Computed values

DFT-r2SCAN predicts that triclinic AgCd2AlSe4 (silver cadmium aluminum selenide) in No. 1 (P1 site ordering, fraction of unlike pairs = 58%) has an energy of formation of -0.70 eV per atom.